Simulation summary

A Be substitutional next to a Sn substitutional (Be_C–Sn_C) in cubic diamond (C) (charge +1, spin 1/2, about Cs symmetry, nucleus: C with 3 C at 1.50 to 1.52 Å and 1 Sn at 2.00 Å, with the most spin, mean of 2 alike) was studied in hybrid DFT (HSE06), where its smallest-magnitude principal value of the ¹³C hyperfine tensor equals 8.37 MHz, its A(¹³C) principal value (second largest in magnitude) equals 8.64 MHz, its largest-magnitude principal value of the ¹³C hyperfine tensor equals 78.5 MHz and its core-polarization contribution to the ¹³C isotropic hyperfine coupling constant equals -27.5 MHz.
A Be dopant on a Si site next to a Ti dopant on a Si site (Be_Si–Ti_Si) in 4H-SiC (4H polytype, charge -1, spin 1/2, on the hexagonal site of Si and the quasi-cubic site of Si, about C1 symmetry, nucleus: C with 4 Si at 1.88 to 1.90 Å, 2.96 Å from the atom with the most spin) was studied in hybrid DFT (HSE06), where its smallest-magnitude principal value of the ¹³C hyperfine tensor equals 7.92 MHz, its A(¹³C) principal value (second largest in magnitude) equals 8.17 MHz, its largest-magnitude principal value of the ¹³C hyperfine tensor equals 21.7 MHz and its core-polarization contribution to the ¹³C isotropic hyperfine coupling constant equals -4.76 MHz.